DFT results

According to HSE06+BSE, tetragonal SrHfO₃ [I4/mcm, no. 140] (+1.5% (110) biaxial strain, out-of-plane dimension fixed) has a binding energy of the lowest direct exciton of 0.546 eV and a refractive index at 589 nm with excitons of 2.137.